| Compound | Functional | Remark | Result |
|---|---|---|---|
| amorphous SiAlBON (26 at.% Si, 9.2 at.% Al, 6.7 at.% B, 22 at.% O and 36 at.% N) | r2SCAN with HSE06's shift | a learned potential made the glass | computed Tauc optical gap 4.87 eV; index of refraction (n) for 633 nm light 1.864 |
| amorphous lanthanum silicon hafnium yttrium oxide (La0.31Si0.3Hf0.21Y0.18O1.755) | r2SCAN+rVV10 | a learned potential made the glass | mass density 5.752 g/cm3; Young modulus 96.6 GPa; mean cationic coordination number ⟨CN⟩ 5.95; avg. bond length 2.209 Å; E_form -3.57 eV atom⁻¹ |
| amorphous Si60B23Y17 oxide | r2SCAN with HSE06's shift | a learned potential made the glass | computed Tauc optical gap 6.49 eV; index of refraction (n) for 633 nm light 1.572 |
| amorphous La31Al7Te62 oxide | r2SCAN+rVV10 | a learned potential made the glass | mass density 5.530 g/cm3; Young modulus 48.7 GPa; mean cationic coordination number ⟨CN⟩ 5.01; avg. bond length 2.204 Å; E_form -2.05 eV atom⁻¹ |
| amorphous aluminum tantalum oxide (Al0.69Ta0.31O1.81) | r²SCAN | a learned potential made the glass | static dielectric constant 11.7 |
| Co-B-Ta glass (24 at.% B and 6 at.% Ta, balance Co) | r²SCAN | a learned potential made the glass | mass density 9.228 g/cm3; average coordination number 12.1; avg. bond length 2.409 Å; E_form -0.0191 eV atom⁻¹ |
| amorphous ZrHfON (23.5 at.% Zr, 15 at.% Hf, 30.8 at.% O and 30.8 at.% N) | r2SCAN+rVV10 | a learned potential made the glass | mass density 7.278 g/cm3; Young modulus 152 GPa; mean cationic coordination number ⟨CN⟩ 5.86; avg. bond length 2.146 Å; E_form -2.64 eV atom⁻¹ |
| amorphous SiAlON (35.1 at.% Si, 3.1 at.% Al, 35.9 at.% O and 26 at.% N) | r²SCAN | a learned potential made the glass | static dielectric constant 6.47 |
| amorphous Al55Si45 oxide | r2SCAN with HSE06's shift | a learned potential made the glass | computed Tauc optical gap 6.20 eV; index of refraction (n) for 633 nm light 1.585 |
| amorphous Hf80Al20 oxide | r²SCAN | a learned potential made the glass | static dielectric constant 17.4 |
| amorphous Si67Ba28Al5 oxide | r2SCAN with HSE06's shift | a learned potential made the glass | computed Tauc optical gap 6.41 eV; index of refraction (n) for 633 nm light 1.607 |
| amorphous Te-Si-Se (12 at.% Si and 8 at.% Se, balance Te) | r2SCAN+rVV10 | a learned potential made the glass | mass density 5.177 g/cm3; Young modulus 18.7 GPa; average coordination number 2.37; avg. bond length 2.679 Å; E_form 0.0401 eV atom⁻¹ |
| amorphous B0.6N0.4:H (35 at.% H, ρ = 1.960 g/cm³) | r2SCAN with HSE06's shift | a learned potential made the glass; this method failed a lab check: refractive index | index of refraction (n) for 633 nm light 2.075 |
| amorphous silicon calcium oxide (Si0.51Ca0.49O1.51) | r2SCAN+rVV10 | a learned potential made the glass | mass density 2.828 g/cm3; Young modulus 71.7 GPa; mean cationic coordination number ⟨CN⟩ 5.01; avg. bond length 2.075 Å; E_form -3.21 eV atom⁻¹ |
| amorphous Si0.646C0.11N0.244:H (18 at.% H, ρ = 1.993 g/cm³) | r2SCAN+rVV10 | a learned potential made the glass | Young modulus 83.6 GPa; avg. bond length 2.039 Å; E_form -0.167 eV atom⁻¹; pressure -2.2 GPa |
| amorphous aluminum hafnium zirconium oxide (Al0.42Hf0.37Zr0.21O1.79) | r2SCAN with HSE06's shift | a learned potential made the glass | computed Tauc optical gap 5.43 eV; index of refraction (n) for 633 nm light 1.982 |
| amorphous aluminum hafnium oxide (Al0.61Hf0.39O1.695) | r2SCAN with HSE06's shift | a learned potential made the glass | computed Tauc optical gap 5.79 eV; index of refraction (n) for 633 nm light 1.871 |
| amorphous AlSiZrHfON (20.5 at.% Al, 11.3 at.% Si, 5.6 at.% Zr, 2.8 at.% Hf, 38.8 at.% O and 20.9 at.% N) | r²SCAN | a learned potential made the glass | static dielectric constant 12.0 |
| amorphous silicon scandium magnesium oxide (Si0.48Sc0.3Mg0.22O1.63) | r²SCAN | a learned potential made the glass | computed electronic band gap taking tail states into account 4.23 eV |
| amorphous SiCaON (34.8 at.% Si, 8.2 at.% Ca, 15.4 at.% O and 41.6 at.% N) | r2SCAN+rVV10 | a learned potential made the glass | mass density 2.963 g/cm3; Young modulus 172 GPa; mean cationic coordination number ⟨CN⟩ 4.47; avg. bond length 1.936 Å; E_form -1.66 eV atom⁻¹ |
| amorphous Si2C3 (ρ = 2.815 g/cm³) | r²SCAN | a learned potential made the glass | static dielectric constant 13.3 |
| amorphous hafnium aluminum lanthanum oxide (Hf0.47Al0.32La0.21O1.735) | r²SCAN | a learned potential made the glass | static dielectric constant 17.0 |
| amorphous ITZO (Sn:Zn:In = 52:33:15) | r2SCAN with HSE06's shift | a learned potential made the glass | computed Tauc optical gap 2.11 eV; index of refraction (n) for 633 nm light 2.087 |
| amorphous Si20Ge5Se75 | HSE06 | a learned potential made the glass | computed band gap (tail states excluded) 2.58 eV |
| amorphous Ge28S43Te22Se7 | r2SCAN with HSE06's shift | a learned potential made the glass; this method failed a lab check: Tauc gap, between like materials | computed Tauc optical gap 1.44 eV |
| amorphous gallium zinc tin oxide (Ga0.46Zn0.34Sn0.2O1.43) | r2SCAN with HSE06's shift | a learned potential made the glass | index of refraction (n) for 633 nm light 1.953 |
| amorphous tantalum zirconium niobium oxide (Ta0.75Zr0.19Nb0.06O2.405) | r2SCAN+rVV10 | a learned potential made the glass | mass density 6.879 g/cm3; Young modulus 93.3 GPa; mean cationic coordination number ⟨CN⟩ 5.75; avg. bond length 1.994 Å; E_form -3.12 eV atom⁻¹ |
| amorphous Se-As-Ge-Te (17 at.% As, 14 at.% Ge and 12 at.% Te, balance Se) | r²SCAN | a learned potential made the glass | static dielectric constant 11.4 |
| amorphous Sb37Ge24S39 | r2SCAN with HSE06's shift | a learned potential made the glass | index of refraction (n) for 1550 nm light 4.049 |
| amorphous Te-Se-Ge (23 at.% Se and 22 at.% Ge, balance Te) | r2SCAN+rVV10 | a learned potential made the glass | mass density 5.116 g/cm3; Young modulus 17.8 GPa; average coordination number 2.50; avg. bond length 2.597 Å; E_form -0.0112 eV atom⁻¹ |
| amorphous Ge-Te-Si (36 at.% Te and 17 at.% Si, balance Ge) | r²SCAN | a learned potential made the glass | static dielectric constant 23.5 |
| amorphous As34S37.6Se28.4 | HSE06 | a learned potential made the glass | computed band gap (tail states excluded) 2.48 eV |